We ran r2SCAN on HSE06 geometries on a carbon-site vacancy complexed with a hydrogen interstitial defect in 3C-CSi (space group #216) (3C polytype, charge 0, spin 1/2, about C2v symmetry, nucleus: Si with 4 C at 1.89 Å, 3.01 Å from the atom with the most spin, mean of 2 alike) (remark: the isotropic part lacks core polarization) and found that its isotropic ²⁹Si hyperfine coupling a is -22.7 MHz and its axial ²⁹Si hyperfine coupling b (A∥ = a + 2b) is -2.27 MHz.
We ran LAK on hexagonal As2CoZr6 (space group #189) (cell and coordinates from the r²SCAN meta-GGA) and found that its ballistic conductance per area (across the (0001) plane) is 0.770 ×10¹⁵ S/m², its ballistic conductance per area (across the (10-10) plane) is 0.255 ×10¹⁵ S/m², its ballistic conductance per area (across the (11-20) plane) is 0.257 ×10¹⁵ S/m² and its ballistic conductance per area (across the (10-11) plane) is 0.688 ×10¹⁵ S/m².
When the reaction RuCp2 → C10H9Ru* + H* (by C-H scission, on the surface's metal atoms; RuCp2 = bis(cyclopentadienyl)ruthenium) at a full inhibitor layer of aniline (bound by aniline → C6H6N* + ½ H2; 4.5 per nm²), less one molecule per cell, on bare (100) face of TiN (1.78 nm² supercell) is calculated with optB88-vdW//r2SCAN+rVV10 (remark: not checked against measurements; an unconfirmed saddle), the transition-state energy (relative to the separated reactants) is -0.21 eV, the activation barrier (from the adsorbed state) is 1.30 eV and the shift of the transition-state energy by the inhibitor (inhibited less uninhibited surface, each at its best site) is -0.88 eV.
When the gas-phase reaction Hf(NH2)(NMe2)3 → Hf(NMe2)3 + NH2 is calculated with a collision-limit estimate on CCSD(T)//PBE0-D3(BJ) (remark: not checked against measurements), the log10 of an upper bound on the high-pressure rate constant in s⁻¹ (200 °C) is -31.2, the log10 of an upper bound on the high-pressure rate constant in s⁻¹ (300 °C) is -22.8 and the log10 of an upper bound on the high-pressure rate constant in s⁻¹ (400 °C) is -16.8.
Experimentally, NiSi2 (Fm-3m) has a work function of 5.03 eV. When the cubic NiSi2(1 1 1) surface (space group #225) (outer planes as cut: Si/Si/Ni/Si at depths of 0.0/1.6/2.4/3.1 Å) is calculated with RPBE//rev-vdW-DF2 (remark: not checked against measurements), the work function is 5.0 eV.
We ran B3LYP-D4/C-PCM with no outer waters on [ZnF4]²⁻(aq) (tetrahedral geometry, singlet state) and found that its highest harmonic wavenumber is 439 cm-1.
We ran rev-vdW-DF2 on the H adatom on Nb(110) (H at its most stable site, 1.6 atoms/nm²) and found that its largest displacement of a host atom is 0.05 Å and its strain energy of the host lattice is 0.03 eV.
We ran DD-PBE0 on HSE06 geometries on a boron-site vacancy in c-BN (charge -2, spin 1/2, about C3v symmetry, nucleus: N with 3 B at 1.52 Å, with the most spin) and found that its isotropic ¹⁴N hyperfine coupling a is 56.6 MHz, its axial ¹⁴N hyperfine coupling b (A∥ = a + 2b) is 35.6 MHz, its quadrupole coupling eQVzz/h of ¹⁴N is 2.55 MHz and its net spin on the atom (in its Voronoi cell) is 0.665 electrons.
We ran HSE06 ΔSCF on r2SCAN+rVV10 geometries on a C atom (in C3H6O2; bonded to 2 O and C, and to C of the surface) of reacted EtCOOH (turned into C4H9O2 (with CH3 from the slab, on Si)) on amorphous SiO2 with 4.1 Si-CH3 per nm² (coverage 0.69 per nm²) (remark: its lab check passed, but had no case like this; one small patch, and a learned potential made the glass; other products may be lower) and found that its core-level C 1s binding energy (from the vacuum level of the adsorbate-free surface, calibrated to one measured line) is 293.20 eV.
When CaNiN (space group P42/mmc) ((110) top surface, current along [1-10], single crystal with fully diffuse surfaces) is calculated with r2SCAN + a Boltzmann size-effect model (remark: not checked against measurements; its bulk resistivity comes from a calculation that missed its lab check), the thin-film resistivity at 295 K (5 nm thick) is 22.4 μΩ cm, the thin-film resistivity at 295 K (10 nm thick) is 12.8 μΩ cm and the thin-film resistivity at 295 K (20 nm thick) is 7.67 μΩ cm.
We ran RPBE on the asymmetric 48.2° grain boundary (5 -7 1)/(-1 -1 1) (Σ15) in L12 Al3Li (remark: not checked against measurements) and found that its grain boundary energy is 0.48 J/m².
When the reaction Mo(NtBu)2(NMe2)* + H2 → MoH(NtBu)2* + HNMe2 on AlN(0001), with NH2 on three in four of the top Al atoms and NH3 on the rest, carrying the product of N-H* + Mo(NtBu)2(NMe2)2 → N-Mo(NtBu)2(NMe2)* + HNMe2 (surface cell area 1.00 nm², p = 10 Pa) is calculated with transition-state theory on ωB97M-V//r2SCAN+rVV10 (remark: not checked against measurements; the adsorbed and transition states count from slightly different forms of the surface; the polar slab has an unscreened field; the precursor's own reaction is doubtful; the reference surface relaxed to a lower form), the log10 of the net rate per site in s⁻¹, ignoring competing reactions (150 °C) is -19.0, the log10 of the net rate per site in s⁻¹, ignoring competing reactions (250 °C) is -14.9, the log10 of the net rate per site in s⁻¹, ignoring competing reactions (350 °C) is -12.1 and the log10 of the net rate per site in s⁻¹, ignoring competing reactions (450 °C) is -10.0.
When an In atom (bonded to 5 O at 2.02 to 2.27 Å) in amorphous phase of In-Ga-Zn-O with 1:3:2 cation stoichiometry (sample 5, generated by quenching, no defect introduced) is calculated with r2SCAN with semicore states (remark: such values missed their lab check, which had only other elements; a learned potential made the glass), the quadrupole coupling C_Q of ¹¹⁵In is -336 MHz.
When gaseous GaCl(OH)2 (name: chlorodihydroxogallium) is calculated with ωB97M-V without VV10//ωB97X-D3(BJ), the dipole moment is 1.16 D.
We ran PBEsol on polar orthorhombic (Pca21) ZrO2 with Ti on 6.25% of the cation sites (in-plane lattice fixed to the polar phase's (111) plane at -1% biaxial strain, most stable orientation of this phase, one Zr30Ti2O64 special quasirandom structure) (remark: not checked against measurements) and found that its energy relative to the polar Pca21 film is 0.0 meV per formula unit.
When a fluorine interstitial defect in rhombohedral GaInO4Zn (space group #160) (modeled as ordered, net charge -1 per defect, ignoring phonon scattering by free carriers, mean over all directions) is calculated with PBEsol (partly with r2SCAN force constants) + T-matrix and Boltzmann transport (remark: the same calculation in r2SCAN missed its lab check on dopants that give free carriers; the defect's scattering is probably a little low; the real, disordered material conducts heat much less well), the lattice thermal conductivity at 300 K (1e17 defects/cm³) is 23.2 W/(m K), the lattice thermal conductivity at 300 K (1e18 defects/cm³) is 23.2 W/(m K), the lattice thermal conductivity at 300 K (1e19 defects/cm³) is 22.8 W/(m K), the lattice thermal conductivity at 300 K (1e20 defects/cm³) is 19.9 W/(m K) and the lattice thermal conductivity at 300 K (1e21 defects/cm³) is 12.3 W/(m K).